DFT results

compound & case & method & remark & result \\
\hline
Cl on the Co site at the coincidence interface between B20 CoSi(001) and Ti-terminated TiN(111) & one solute atom per 1.15 nm², matched at 6:15 surface cells, rotated by 0°, TiN strained by 1.5% and -2.4% & RPBE & the same calculation in r2SCAN missed its lab check; an idealized interface, with no sites tried inside the TiN; the interface was relaxed in a higher electronic state; the conductor would break within itself first & Rice-Wang change in work of separation per solute atom, solute on the TiN fracture surface (negative if embrittling) -5.30 eV \\
polar-oriented GaN with SiO2 overlayers & Si atom (bonded to 3 O at 1.64 to 1.65 Å and 1 Si at 2.42 Å; 1.4 Å from the defect's centre; 5.1 Å into the amorphous SiO2 from the interface at the Ga face (0001) of GaN) at an O vacancy (charge 0; 4.4 Å into the amorphous SiO2 from the interface at the Ga face (0001) of GaN) in a stack & r²SCAN ΔSCF on HSE06 geometries & atoms' shifts narrowly missed their lab check; one small model of the interface; the frozen core made Si's shifts 12% too large in test molecules & core-level shift (CLS) of Si 2p from its mean binding energy inside the pristine (defect-free) amorphous SiO2 -0.82 eV \\
amorphous InGaZnO4 (cooled at 3 K/ps) & Zn atom (bonded to 4 O; 3.95 Å from the defect) at an O vacancy holding one H (charge +1; as H on metal; the missing O was bonded to 2 In, 1 Ga and 1 Zn; nearest metals Ga at 1.6 Å, Zn at 2.0 Å, In at 2.2 Å, In at 2.6 Å and Zn at 3.3 Å) & HSE06 on r²SCAN geometries & such values missed their lab check; a learned potential made the glass & C_Q(⁶⁷Zn) -18.9 MHz \\
clean monoclinic HfO2(-111) & ordered monolayer of the carboxylic acid C11H5F17O2 (R-COOH → RCOO* + H*, R = 1H,1H,2H,2H-perfluorodecyl, H* on a surface anion), 3.44 molecules per nm², 3 per cell & r²SCAN+rVV10 on rev-vdW-DF2 geometries & not checked against measurements & per-molecule reaction energy ΔEr (from the uncoated surface and gaseous reactant, ΔEr < 0 favorable) -3.39 eV \\
a-Al2O3 with a surface OH coverage of 7.2 per nm² & isopropanol adsorbed, 1.11 nm² cell & transition-state theory on ωB97M-V//r²SCAN+rVV10 & not checked against measurements; one patch of a glass that a learned potential made; the slab has a lower form & activation energy of non-dissociative desorption at 250 °C (Arrhenius) 1.14 eV; lg(k_des/s⁻¹), molecular desorption, T = 150 °C 3.7; lg(k_des/s⁻¹), molecular desorption, T = 250 °C 6.3; lg(k_des/s⁻¹), molecular desorption, T = 350 °C 8.0; lg(k_des/s⁻¹), molecular desorption, T = 450 °C 9.3 \\
Si28B6P4O75 model of BPSG with three B and two P for every 14 Si & reaction B-O + H2O → B-OH + H-O of one molecule with one B-O bond, at one 1.36 Å bond picked for a low product, with the attacked B bonded to 3 O, and the leaving O to 1 B and 1 Si at an angle of 149° to the bond & PBE0-D3(BJ) on r²SCAN+rVV10 geometries & the same calculation in r2SCAN+rVV10 missed its lab check on reaction energies; the glass is a bond-switching model; other bonds change too & ΔEr with respect to the isolated gas molecule and the empty glass host (exothermic if < 0) -0.85 eV \\
gas-phase reaction Ir(allyl)(CO)2 → Ir(CO)2 + allyl & - & a collision-limit estimate on CCSD(T)//PBE0-D3(BJ) & not checked against measurements; spin-orbit coupling is treated only roughly; the program warned about an electronic state & log10 of the upper limit to the high-pressure-limit rate constant (s⁻¹) at 200 °C -18.8; log10 of the upper limit to the high-pressure-limit rate constant (s⁻¹) at 300 °C -12.2; log10 of the upper limit to the high-pressure-limit rate constant (s⁻¹) at 400 °C -7.6 \\
β-Ga2O3(001) slab in vacuum (6 cation layers, bulk space group C2/m) & indexed on a 12.2 × 3.0 × 5.8 Å cell, 2×1 cell, with 1 × (3 O replaced by 2 N) on each face per 37 Å² cell & one-shot HSE06 on r²SCAN+rVV10 orbitals and geometries & not checked against measurements; the k-mesh can miss a band edge & ionization energy averaged over both surfaces 7.83 eV; electron affinity averaged over both surfaces 4.88 eV; calculated energy band gap (counting any surface states) 2.95 eV \\